Calculated properties

rhombohedral MoTiS$_4$ in R3m, No. 160 / rev-vdW-DF2 / density of states within about 0.2 eV of the Fermi level: 0.310 states/eV per atom
trigonal Ga$_2$ZnPt$_2$ in P-3m1, No. 164 / TM / density of states within about 0.2 eV of the Fermi level: 0.288 states/eV per atom
tetragonal BiZrTi in I4/mmm, No. 139 / LDA / density of states within about 0.2 eV of the Fermi level: 1.188 states/eV per atom
tetragonal Co$_2$YSi$_2$ in I4/mmm, No. 139, in the unit cell of YAu$_2$Si$_2$ / r²SCAN / density of states within about 0.2 eV of the Fermi level: 0.576 states/eV per atom / spin polarisation near the Fermi level: 5.70 % / largest spin moment on one atom: 0.976 μB / Drude plasma energy (mean over directions): 4.508 eV / Drude plasma energy (in the basal plane): 4.573 eV / Drude plasma energy (along c): 4.377 eV
CuInSb in P21/m / GGA-PBEsol / density of states within about 0.2 eV of the Fermi level: 0.409 states/eV per atom / shear modulus (Hill average): 12.38 GPa / Young's modulus (Hill average): 34.65 GPa / Drude plasma energy (mean over directions): 6.367 eV / resistivity times mean free path, ρλ (mean over directions): 12.07 10⁻¹⁶ Ω m² / Poisson's ratio (Hill average): 0.400
rhombohedral WCsBr$_6$ in R-3m, No. 166, (0001) plane strained biaxially by +3% / mBEEF / density of states within about 0.2 eV of the Fermi level: 1.536 states/eV per atom / energy relative to the unstrained cell: 3.297 meV/atom / mean in-plane stress, positive in tension: 0.503 GPa
orthorhombic AlRu$_4$Ta$_3$ in Cmmm, No. 65 / LAK / density of states within about 0.2 eV of the Fermi level: 0.697 states/eV per atom
Y3Ru2Cu in P4/mmm / r²SCAN / density of states within about 0.2 eV of the Fermi level: 0.540 states/eV per atom / Drude plasma energy (mean over directions): 4.677 eV / Drude plasma energy (along c): 5.508 eV / resistivity times mean free path, ρλ (mean over directions): 13.30 10⁻¹⁶ Ω m² / resistivity times mean free path, ρλ (in the basal plane): 16.55 10⁻¹⁶ Ω m² / resistivity times mean free path, ρλ (along c): 9.547 10⁻¹⁶ Ω m²